First-principles data

compound & system & theory & remark & defect formation energy, q = 0 [eV] & defect formation energy, q = -1 [eV] & defect formation energy, q = -2 [eV] \\
\hline
(O$_{2}$)_i in a-GaZnO (Ga:Zn = 2:1) & located by a void, where at net charge 0 it sits as triplet molecular O$_{2}$, one end forming a 2.44 Å Zn–O bond and the other O free of metal bonds, electron chemical potential at the CBM, referred to gaseous O$_{2}$ & HSE & a learned potential made the glass; not checked against measurements, and a related check on crystals missed; without dispersion; one site in one model & 0.71 & -0.21 & -0.91 \\